HSEsol predicts that UNiGa5 intermetallic [P4/mmm, No. 123] (remark: not the ground state; doubtful: the cells may be in different spin or electronic states, so their differences needn't come from the stated change) has an average DOS within approximately ±0.2 eV of the Fermi level of 0.268 states/eV per atom. PET-OMat-S (machine-learned potential) predicts that ZrTiCo2 intermetallic [Fm-3m, No. 225] has a lowest optical-branch frequency at the BZ center (negative for an imaginary mode) of 149.8 cm⁻¹. DFT (PBEsol) predicts that Ti2Nb2CN [P3m1] has an average DOS within approximately ±0.2 eV of the Fermi level of 0.729 states/eV per atom. MS2 predicts that AuGa2PSe2 [I-4m2, No. 119] (remark: doubtful: it includes the strain energy of another functional's geometry) has an E_form of -0.3 eV per atom. r²SCAN+D3(BJ) gives CuCN2 [R-3m, No. 166] (ε_[0001] = -3%, uniaxial) a computed energy gap of 0.0 eV. HSE06+D3 predicts that C7H8O2Te [P-1, No. 2] (ε_[010] = -0.75%, uniaxial) has a computed minimum direct band gap of 2.998 eV, an E_strain of 0.079 meV atom⁻¹ and an applied uniaxial stress (σ > 0 for tension) of -0.139 GPa. HSE06 hybrid DFT gives Au2Ag6Bi intermetallic [Immm, No. 71] (P = 3 GPa) (remark: doubtful: the k-mesh, or the interpolation on it, may be too coarse) an average DOS within approximately ±0.2 eV of the Fermi level of 0.209 states/eV per atom. rVV10 gives C2H4N4 [P2_1/c, No. 14] (P = 1.5 GPa) (remark: doubtful) a harmonic mean of the directional hole effective masses of 5.649 m_0.